an optimally tuned hybrid (PBE-based) gives TlLaF<sub>4</sub> (P4/mmm) a short-range HFX fraction α<sub>SR</sub> (tuned) of 60.1 % and a ⟨r²⟩ − ⟨r⟩² of the Wannier function used for tuning of 1.89 Å².